{"compound": "Mg₄AgAu₂ intermetallic", "space_group": "R-3m", "method": "DFT-r2SCAN", "bulk modulus B [GPa]": 72}
{"compound": "Hf₄AuC₂N", "space_group": "R-3m", "method": "DFT-r2SCAN", "bulk modulus B [GPa]": 209}
{"compound": "Nb₂InC MAX phase", "method": "DFT-r2SCAN", "bulk modulus B [GPa]": 170}
{"compound": "Sc4IrCu2Ga", "space_group": "R-3m", "method": "DFT-r2SCAN", "bulk modulus B [GPa]": 109}